Simulation summary

When TiNb3O6 (R-3, no. 148) is calculated with r²SCAN+U, the rms vibrational amplitude of titanium along a single axis at T = 298 K is 0.061 Å, the rms vibrational amplitude of niobium along a single axis at T = 298 K is 0.053 Å and the rms vibrational amplitude of oxygen along a single axis at T = 298 K is 0.073 Å. When SrTb2O4 (Pnma) is calculated with r²SCAN, the rms vibrational amplitude of strontium along a single axis at T = 298 K is 0.082 Å, the rms vibrational amplitude of terbium along a single axis at T = 298 K is 0.065 Å and the rms vibrational amplitude of oxygen along a single axis at T = 298 K is 0.082 Å.